DFT results

1. Ga2SiSe (I-42d, No. 122): the study of doping limits (r2SCAN, against HSE06's band edges) E_CBM − E_pin for n-type doping 0.49 eV, p-type pinning energy relative to the VBM 0.33 eV, larger of the n-type and p-type doping limits 0.49 eV
2. TiFeCoAl (F-43m, No. 216): the study of doping limits (r2SCAN, against HSE06's band edges) E_CBM − E_pin for n-type doping 0.82 eV, p-type pinning energy relative to the VBM 0.38 eV
3. MgHgSi2P4 (I-4, No. 82): the study of doping limits (r2SCAN+rVV10, against HSE06's band edges) E_CBM − E_pin for n-type doping 0.19 eV, p-type pinning energy relative to the VBM 0.55 eV, larger of the n-type and p-type doping limits 0.55 eV
4. orthorhombic calcium zirconate: the study of doping limits (r2SCAN, against HSE06's band edges) E_CBM − E_pin for n-type doping 0.23 eV, p-type pinning energy relative to the VBM 1.75 eV, lower of the two doping limits, each measured into the gap from its band edge 0.23 eV